Computed values

* β-Ga<sub>2</sub>O<sub>3</sub> in C2/m, C<sub>O</sub>-C<sub>O</sub> pair, charge +2, on the O site with 3 Ga at 1.84 to 1.94 Å, atom: C with 1 C at 1.25 Å and 3 Ga at 2.01 to 2.31 Å, part of the defect: r2SCAN ΔSCF (remark: such values missed their lab check; less sure, as charge may have moved towards the hole) C 1s XPS chemical shift vs. interstitial C (q = +4) -7.55 eV, final-state contribution to the C 1s core-level shift relative to interstitial C in charge state +4 -0.67 eV
* atomic F adsorbed on N-terminated ε-TaN(10-11): detailed balance with unit sticking on optB88-vdW//rev-vdW-DF2 (remark: the same calculation in rev-vdW-DF2 missed its lab check on binding energies) log10 k<sub>des</sub>(200 °C) in s⁻¹ -51.9, log10 k<sub>des</sub>(300 °C) in s⁻¹ -40.3, log10 k<sub>des</sub>(400 °C) in s⁻¹ -32.2
* amorphous In-Ga-Zn oxide (In:Ga:Zn = 4:2:3), In atom (bonded to 5 O and 1 H; to 5 O without the defect; 2.14 Å from the defect) at interstitial H (charge -1; as H on metal; nearest metals Zn at 1.6 Å, In at 2.1 Å, In at 2.9 Å, In at 3.0 Å and In at 3.1 Å): HSE06 on r2SCAN geometries (remark: such values missed their lab check, which had only other elements; a learned potential made the glass; usually not the lowest form at this charge) ¹¹⁵In quadrupolar coupling constant C_Q -163 MHz
* bare tetragonal W2N(001), of the β-Mo2N type, surface N atom (bonded to 6 W; 2.3 Å below the surface's top heavy atom; one of 8 alike): PBEsol ΔSCF on r2SCAN+rVV10 geometries (remark: its lab check passed, but had no case like this; the surface is metastable, as it has a lower form) BE(N 1s) relative to the Fermi edge with single-line experimental calibration 399.02 eV, N 1s binding energy shift relative to the substrate peak 0.23 eV
* surface reaction WBr₅* + SiCl₃* ⟶ WBr₄* + SiBrCl₃* on the Si-terminated tetragonal WSi₂(112) slab: harmonic transition-state theory on r2SCAN+rVV10//rev-vdW-DF2 (remark: the same calculation in rev-vdW-DF2 missed its lab check on barriers; further bonds break past the saddle) log10 of the site-normalized forward rate constant in s⁻¹ at unit coverages, 200 °C -2.2, log10 of the site-normalized forward rate constant in s⁻¹ at unit coverages, 300 °C 0.3, log10 of the site-normalized forward rate constant in s⁻¹ at unit coverages, 400 °C 2.0
* elementary step NH<sub>3</sub>* → NH<sub>2</sub>* + H* at the Al/Rh-terminated (110) surface of RhAl: r2SCAN+rVV10//rev-vdW-DF2 (remark: the same calculation in rev-vdW-DF2 missed its lab check) activation barrier relative to the adsorbed reactant 1.28 eV, apparent activation energy relative to the gas-phase reactant 0.27 eV
* Mo at the [1-100](11-21) STGB in hcp Ru (tilt axis [1-100], boundary plane (11-21)), substituting on the most open Ru site, one solute atom per 0.84 nm²: r2SCAN meta-GGA (remark: this method missed its lab check) dopant or impurity segregation energy, bulk Ru substitutional site as zero (negative if trapped) -0.19 eV
* a-InGaZnO (In:Ga:Zn = 3:1:1), O atom (bonded to 3 In; to 3 In and 1 Zn without the defect; 3.12 Å from the defect) at an O vacancy (charge 0; the missing O was bonded to 2 In and 1 Zn; nearest metals In at 1.3 Å, In at 2.2 Å, Zn at 2.8 Å, Ga at 3.2 Å and In at 3.5 Å): LAK on r2SCAN geometries (remark: such values missed their lab check; a learned potential made the glass; includes a lasting rearrangement of the glass) ¹⁷O NMR quadrupolar coupling parameter C_Q 3.77 MHz
* gaseous Ta(vinyl)Cl4, name: tetrachloro(vinyl)tantalum: r2SCAN-D4//ωB97X-D3(BJ) (remark: not checked against measurements) vertical IP 10.01 eV, adiabatic ionization potential with rearrangement of the cation 8.75 eV, vertical electron affinity EA_v 1.86 eV, adiabatic electron affinity 2.14 eV, E(neutral) − E(anion) at the anion's equilibrium geometry 2.36 eV
* low-cristobalite SiO<sub>2</sub>(101) with 4.9 single silanol groups per square nanometre, reaction O-SiH(NMe2)2* + H2O → O-SiH(NMe2)(OH)* + HNMe2 (co-reactant's ligand exchange; following O-H* + SiH(NMe2)3 → O-SiH(NMe2)2* + HNMe2; the grafted Si is bonded to one O of the surface), 1.63 nm² cell: transition-state theory on rev-vdW-DF2//r2SCAN+rVV10 (remark: r2SCAN+rVV10 missed its lab check on barriers; a higher saddle may lie on the way) log10 k<sub>ads</sub>→TS (k in s⁻¹) at 300 °C 4.7, log10 k<sub>ads</sub>→TS (k in s⁻¹) at 400 °C 5.7
* a-InGaZnO<sub>4</sub> (cooling rate 3 K/ps), In atom (bonded to 5 O at 2.08 to 2.18 Å), defect-free, quenched sample 8: HSE06 on r2SCAN geometries (remark: such values missed their lab check, which had only other elements; a learned potential made the glass) ¹¹⁵In quadrupolar coupling constant C_Q 227 MHz
* N<sub>2</sub>O adsorption on fluorinated rutile-phase TiO<sub>2</sub>(110) (5.2 F_t and 5.2 F_br per nm²), coverage 0.87 per nm², intact: r2SCAN+rVV10 (remark: the surface is metastable, as it has a lower form) slab deformation energy 0.00 eV, adsorbate strain energy (distortion/interaction analysis) 0.00 eV, interaction energy between the deformed adsorbate and the deformed surface -0.23 eV, nonlocal dispersion contribution to the adsorption energy -0.12 eV, ΔZPE_ads 0.02 eV, highest adsorbate harmonic frequency 2349 cm^-1